Computed values

Within ωB97M-V/SMD//B3LYP-D4, the first intermediate in the aqueous cleavage of the Ge-Ge bond of GeH2(OH)-GeH3 (a cluster model of germanium) by OH⁻ with N(CH3)4⁺ (3 further explicit waters, etchant at 1 mol/L, its parts already together, associative path; at this point: adduct) is found to have a bond order (Wiberg) of the Ge–Ge linkage to the departing fragment of 0.95, a q_IAO(central Ge) of 0.69 e and a partial charge on the leaving germanium from intrinsic atomic orbital analysis of 0.21 e.

Within DFT-LDA, Co at the Σ9 (221)[1-10] symmetric tilt grain boundary in fcc Rh (occupying Rh lattice sites, 1.15 solutes per nm²) is found to have a local magnetic moment on the Co solute of 1.34 μB.

Zr diffusion along the coincidence interface of Cu(111) with N-terminated TiN(111) (matched at 4:3 surface cells, rotated by 30°, TiN strained by -2.4% and -2.4%) was studied in RPBE (remark: the same calculation in r2SCAN missed its lab check; an idealized interface; may depend on the cell's width), where its interstitial or interstitialcy Zr defect energy, with the most stable Zr state there as zero equals 2.32 eV.

V_O close to the interface of SiO2 with unstrained Si0.5Ge0.5(001) (within a-SiO2, 3.1 Å beyond interface 1, first shell of 2 Si) was studied in TASK (remark: one site in one model; one charge is only metastable; the same calculation in HSE06 missed its lab check), where its thermodynamic charge transition level ε(+1/0) referenced to the Si0.5Ge0.5 valence band maximum equals -2.84 eV.

Within r2SCAN meta-GGA, the recoil ejection of Si(OH)2 from the surface of initially bare α-quartz SiO2(0001), closed by siloxane bridges, then modified (added HF: 4.9 per nm²) (kick along the outward normal to the group Si(OH)2 as a whole, which has 2 Si-O bonds to the surface and whose Si lies 1.32 Å below the highest atom, 1.44 nm² cell at 0 K) (remark: not checked against measurements) is found to have an energy cost of removing a neutral Si(OH)2 group with both fragment and surface held rigid of 11.52 eV.

a single adatom of Co on Ru(0001) with one quarter of its top-layer sites taken by Pt was studied in transition-state theory on RPBE with r²SCAN+rVV10's prefactor (remark: not checked against measurements; the added element's arrangement is assumed), where its hop frequency per pathway in the easiest direction at 25 °C equals 16000 s⁻¹, its hop frequency per pathway in the easiest direction at 100 °C equals 710000 s⁻¹, its hop frequency per pathway in the easiest direction at 250 °C equals 5.4e+07 s⁻¹ and its hop frequency per pathway in the easiest direction at 400 °C equals 5.9e+08 s⁻¹.

Within LAK on r²SCAN geometries, an In atom (bonded to 6 O; 3.93 Å from the defect) at interstitial H (charge -1; as H on metal; nearest metals In at 1.8 Å, In at 2.1 Å, In at 2.4 Å, Zn at 3.0 Å and Zn at 3.1 Å) in amorphous In-Zn oxide (In:Zn = 2:1) (remark: such values missed their lab check, which had only other elements; a learned potential made the glass; usually not the lowest form at this charge) is found to have a C_Q(¹¹⁵In) of 104 MHz.

An ordered monolayer of the silanetriol C12H28O3Si (O-H* + R-Si(OH)3 → O-Si(OH)2R* + H2O, R = dodecyl) on hydroxylated wurtzite ZnO(0001), with 5.6 bridging OH per nm² (molecular coverage 3.7 nm⁻², 2 per periodic cell) was studied in rev-vdW-DF2 (remark: this kind of calculation missed its lab check; the polar slab has an unscreened field; the silanes aren't cross-linked; protons moved, so the layer isn't quite the equation's product; includes a rearrangement of the surface), where its monolayer thickness d between the uppermost atoms of the uncoated substrate and of the molecules, neglecting H equals 12.0 Å.

The reaction O-TaCl4* + H2O → O-TaCl3(OH)* + HCl (co-reactant's ligand exchange; following O-H* + TaCl5 → O-TaCl4* + HCl; the grafted Ta is bonded to two O of the surface; one surface proton has also moved) on hydroxylated hexagonal La2O3(0001) at a coverage of 10.0 OH per nm² (surface supercell of 1.20 nm²) was studied in transition-state theory on ωB97M-V//r²SCAN+rVV10 (remark: r2SCAN+rVV10 missed its lab check on barriers; a lower path may exist; the products lie above the transition state; the saddle may be that of another motion), where its log10 of the rate in s⁻¹ per unoccupied site for gas-phase reactant at 1 Torr crossing the barrier at 100 °C equals 1.8, its log10 of the rate in s⁻¹ per unoccupied site for gas-phase reactant at 1 Torr crossing the barrier at 200 °C equals 2.0, its log10 of the rate in s⁻¹ per unoccupied site for gas-phase reactant at 1 Torr crossing the barrier at 300 °C equals 2.1, its log10 of the rate in s⁻¹ per unoccupied site for gas-phase reactant at 1 Torr crossing the barrier at 400 °C equals 2.2, its common logarithm of the rate constant in s⁻¹ for the adsorbed reactant to cross the barrier at 100 °C equals 5.1 and its common logarithm of the rate constant in s⁻¹ for the adsorbed reactant to cross the barrier at 200 °C equals 6.9.

Within LAK on r²SCAN geometries, an O atom (neighbours Ga at 1.79 Å (which has 4 O), In at 2.01 Å (5 O), Zn at 2.03 Å (5 O); 2.15 Å from the defect) at an O vacancy holding one H (charge +1; as H on metal; the missing O was bonded to 2 In and 2 Ga; nearest metals In at 2.1 Å, Ga at 2.2 Å, Ga at 2.4 Å, In at 2.5 Å and Zn at 2.9 Å) in a-InGaZnO (In:Ga:Zn = 2:3:1) (remark: such values missed their lab check; a learned potential made the glass) is found to have an electric quadrupole coupling constant C_Q of the O-17 nucleus of -4.09 MHz and an electric field gradient asymmetry parameter of 0.80.

An ordered monolayer of the thiol C11H24OS (R-SH → RS* + H*, R = 11-hydroxyundecyl, H* on a surface anion) on bare rutile TiO2(110) (molecular coverage 2.61 nm⁻², 1 per periodic cell) was studied in rev-vdW-DF2 (remark: sensitive to the slab's thickness), where its tail gauche bond count equals 0 per cell, its average number of bonds anchoring the adsorbate to the surface equals 1 per molecule and its adsorbate sulfur to surface titanium bond length equals 2.41 Å.

Within LAK on r²SCAN geometries, the F-43m BAs host with cadmium incorporated at 1.56% of the boron lattice positions (5.7×10²⁰ cm⁻³) (periodically repeated neutral dopants, lattice constants fixed at the undoped r2SCAN values, no SOC) (remark: not checked against measurements; its carriers are neither clearly free nor bound; the valence band edge is ill-defined) is found to have a shift of the lowest VBM sublevel (doped − undoped) of -0.402 eV, a VBM spectral weight (lowest split component) of 39 %, a change in energy with doping of the next-to-lowest level arising from valence band edge splitting of 0.330 eV and a Bloch spectral weight of the second level of the split VBM in order of increasing energy of 59 %.

Bi at the Ta position in ferroelectric LiO3Ta [R3c] was studied in r²SCAN with HSE06 band edges (remark: such peaks were too low in GaN), where its luminescence band maximum for radiative capture of a hole by the defect with charge -2 equals 1.92 eV.

Within rev-vdW-DF2, the band of the rock of GeH3 bonded to Si (mixed with the motion of the slab's own bonds; 2 modes per cell) at the reacting site after the step Ge2H6(g) → GeH3* + GeH3* (at the two atoms of one dimer (bare Si and bare Sn)) on Si(001)-2×1 with adsorbed H on all spectator sites (simulation cell of 2.4 nm²) (remark: not checked against measurements; the product may have lower forms) is found to have an infrared band strength per cell for out-of-plane polarisation of 1.5 km/mol.

Within r²SCAN on HSE06 geometries, a defect pair of Hf at the Y position and N at the O position in cubic O3Y2 (charge +1, spin 1/2, on the Y site with 6 O at a mean 2.28 Å, about C1 symmetry, nucleus: O with 1 Hf at 2.17 Å and 3 Y at 2.30 to 2.33 Å, 2.77 Å from the atom with the most spin) is found to have a CQ(¹⁷O) of 1.35 MHz and a N↑ − N↓ in the atom's Voronoi cell of 0.042 electrons.

Within DD-r²SCAN, Os on Ge's site in diamond-cubic Ge [Fd-3m] (in its lowest form at each charge) is found to have a relaxation volume in charge state -1 with the Fermi level at the valence band maximum of -0.9 Å^3, a relaxation volume for q = -1, EF at the CBM of -8.6 Å^3, a minimum dE_f/dε over defect orientations for biaxial tensile strain in the (001) plane, q = -1, EF at the VBM of -23 meV/%, a (dE_f/dε_∥)_max over orientations, (001) biaxial strain, tension positive, q = -1, EF = E_VBM of 19 meV/%, a strain derivative of the defect formation energy for uniaxial stress along [110] (tensile strain positive), charge state -1, EF at the VBM, minimum over defect orientations of -38 meV/% and a formation energy change per unit tensile strain under [110] uniaxial stress, highest value over orientations, q = -1, EF at the valence band maximum of 16 meV/%.

Within r²SCAN on HSE06 geometries, an Ir interstitial defect in β-N4Si3 [P63/m] (charge 0, spin 1/2, about C1 symmetry, nucleus: Ir with 3 N at 2.23 to 2.43 Å and 1 Si at 2.34 Å, part of the defect and with the most spin) is found to have a N↑ − N↓ in the atom's Voronoi cell of 0.778 electrons.

Within HSE06 hybrid DFT, a defect pair of substitutional Mg and substitutional S in cubic diamond (C) (charge -1, spin 1/2, about Cs symmetry, nucleus: Mg with 9 C at 1.80 to 2.34 Å and 1 S at 2.12 Å, part of the defect, 2.12 Å from the atom with the most spin) (remark: this charge is never the stable one; probably depends on the cell's size; the isotropic part lacks core polarization) is found to have a ²⁵Mg isotropic hyperfine coupling constant of 0.36 MHz and a ²⁵Mg axial hyperfine parameter b (A∥ = a + 2b) of -0.11 MHz.

A C atom (bonded to 2 F and C, and to Si of the surface) of intact adsorbed hexafluorobutadiene on Si0.5Ge0.5(100)-p(2×2) (clean, asymmetric-dimer model) (areal coverage of 0.82 per square nanometer) was studied in r²SCAN on r²SCAN+rVV10 geometries (remark: one random arrangement of the alloy), where its atoms-in-molecules (AIM) charge on C in the ground state equals 0.65 e, its Bader charge on core-ionised C, counting the hole's positive charge equals 0.01 e and its adsorbate Bader electron gain in the core-hole state (overstates charge transfer) equals 0.34.

An O atom (bonded to 1 In and 2 Ga; 3.41 Å from the defect) at interstitial H (charge -1; as a hydroxyl; nearest metals In at 2.4 Å, Ga at 2.5 Å, In at 2.8 Å, In at 2.8 Å and In at 3.2 Å) in a-InGaZnO (In:Ga:Zn = 2:1:1) was studied in r2SCAN meta-GGA (remark: not checked against measurements; a learned potential made the glass; it may ionize in a larger cell; metals trap two of the electrons, and in HSE06 such forms are almost never as stable as charge +1; includes a lasting rearrangement of the glass; without the cell's charged background, about 0.2 eV higher per unit of positive charge; with the core hole its sign may differ), where its O 1s binding energy shift in the initial-state approximation, relative to the O mean in the pristine film equals -0.33 eV and its initial-state O 1s core-level shift (CLS) from the same atom's binding energy in the pristine structure equals -0.01 eV.

Al at the coincidence-site interface formed by Ru(0001) and low (α) quartz SiO2(0001) with O termination (A = 0.82 nm² per solute, coincidence lattice of 13:4 surface meshes, azimuthal rotation 13.9°, SiO2 strained by -0.9% and -0.9%) was studied in r2SCAN meta-GGA (remark: not checked against measurements; an idealized interface, with no sites tried inside the SiO2; may depend strongly on the coverage), where its lowest segregation energy, referenced to a substitutional site in bulk Ru (negative values favour segregation) equals -3.00 eV.

MgZnO2:W (Pmc2₁, No. 26) with W substituting for 3.12% of the Mg (6.6×10²⁰ cm⁻³) (ordered alloy, charge-neutral dopants repeated periodically, cell at the pristine-host r2SCAN lattice, dopant site symmetry m (Cs), spin-orbit omitted) was studied in r2SCAN meta-GGA (remark: not checked against measurements; another form is close in energy, and other methods may prefer it), where its spin magnetic moment per dopant atom equals 2.82 μB, its magnetic moment of the tungsten atom equals 1.83 μB and its local magnetic moment on the neighbors of W equals 0.29 μB.

Within r²SCAN+rVV10, a free-standing (111) film of 2 cation layers cut from polar orthorhombic (Pca21) HfO2 (polar axis c, with 4 × (O replaced by 2 F) on each face per 45 Å² cell) (remark: not checked against measurements; it may have no barrier to the lower form; only metastable; the k-mesh can miss a band edge) is found to have an IP of the P+ surface of 9.51 eV, an IP on the negative side of the polarization of 9.92 eV, an electron affinity (positive polarization face) of 4.55 eV, a χ (P⁻ surface) of 4.97 eV and a calculated VBM–CBM gap (counting any surface states) of 5.0 eV.

polar Pca2₁ ZrO2 with cation-site fractions of 12.5% Sc and 6.25% W (zero external stress, single Zr26Sc4W2O64 SQS cell, concerted ferroelectric switching via tetragonal geometry) was studied in r²SCAN+rVV10, where its mean displacement of the anion sublattice relative to the cation sublattice equals 0.545 Å and its path-averaged Z* per anion equals -1.95 e.

Within transition-state theory on RPBE with rev-vdW-DF2's prefactor, a lone Hf ad-atom directly on RuAl(110), with no layer in between (remark: the same calculation in r2SCAN+rVV10 missed its lab check on barriers) is found to have a hop frequency per pathway in the easiest direction at 25 °C of 6.2e-10 s⁻¹, a hop frequency per pathway in the easiest direction at 100 °C of 1.4e-05 s⁻¹, a hop frequency per pathway in the easiest direction at 250 °C of 1.2 s⁻¹ and a hop frequency per pathway in the easiest direction at 400 °C of 690 s⁻¹.

Li and Zr co-doped wurtzite GaN (8.33% and 16.7% of cation sites, respectively) (stress-free, single Ga36Zr8Li4N48 special quasirandom structure, collective polarization reversal through the hexagonal-BN-like intermediate) was studied in HSE06 on r²SCAN+rVV10 geometries, where its calculated VBM–CBM gap (at the transition state) equals 2.1 eV.

Within RPBE on r²SCAN+rVV10 geometries, a polar Pca2_1 ZrO2(001) slab between the Ti faces of two TiN(111) electrodes shorted together (8 cation planes thick, rock-salt TiN strained to fit the film, abrupt single-domain model, polarization counted from cubic fluorite, with 1 O added for each outermost cation at its top interface, polarized away from the top interface) (remark: not checked against measurements; includes any change in the interface's reconstruction) is found to have an oxidation energy of the stoichiometric interface (relative to O2 at 0 K, uncorrected) of -4.41 eV per O added.

diffusion of the pair of substitutional Mo and a vacancy on Ti sites along the (011) twin boundary in C54 TiSi2 (a < b < c) was studied in r2SCAN meta-GGA (remark: not checked against measurements), where its migration barrier Em, [01-1] direction equals 4.44 eV.

Pd on Al's site in wurtzite AlN [P63mc] (net spin 2 μB at charge +1 and 3 μB at charge 0) was studied in HISS (remark: this method missed its lab check), where its transition level ε(+1/0) measured from the VBM equals 1.36 eV and its transition level ε(+1/0) measured down from the CBM equals 5.26 eV.

Within LAK on r²SCAN geometries, an O atom (bonded to 1 In and 3 Zn; 3.75 Å from the defect) at interstitial H (charge +1; as a hydroxyl; nearest metals Zn at 2.4 Å, Zn at 2.4 Å, Zn at 2.5 Å, Zn at 2.6 Å and In at 2.6 Å) in amorphous InZnO_x (In/Zn = 1/2) (remark: such values missed their lab check; a learned potential made the glass; the sign means little, as η is near 1) is found to have an electric quadrupole coupling constant C_Q of the O-17 nucleus of 2.55 MHz.

Within LAK with a full core hole on r²SCAN geometries, an O atom (of a hydroxyl; neighbours In at 2.13 Å (which has 6 O), In at 2.24 Å (6 O); H at 0.975 Å; 0.98 Å from the defect) at interstitial H (charge +1; as a hydroxyl; nearest metals In at 2.6 Å, In at 2.6 Å, In at 2.8 Å, Zn at 2.9 Å and Zn at 3.1 Å) in amorphous InZnO_x (In/Zn = 1/1) (remark: such values missed their lab check; a learned potential made the glass) is found to have an E_onset(with defect) − E_onset(without defect) for the same atom's O K-edge absorption of 1.92 eV and an O K-edge XAS centroid shift vs. the same atom in the defect-free structure of 0.74 eV.

the aqueous cleavage of the Si-O bond of Si(OH)F2-OSi(OH)3 (a cluster model of SiO2) by HF with HCl (3 further explicit waters, etchant at 1 mol/L, its parts already together, associative path) was studied in ωB97M-V/C-PCM//B3LYP-D4 (remark: this method missed its lab check; the change with temperature is unreliable), where its log₁₀(k_TST/s⁻¹) per bond (80 °C, [preassociated etchant] = 1 M) equals 5.8.